DFT results

triclinic ZnIn2Ga2As4Te (P1, No. 1) by r2SCAN+rVV10 => volume 26 Å^3/atom
tetragonal CuGa2AsSe2 (I-4m2, No. 119) by HSE06 with spin-orbit coupling => theoretical band gap 0.8 eV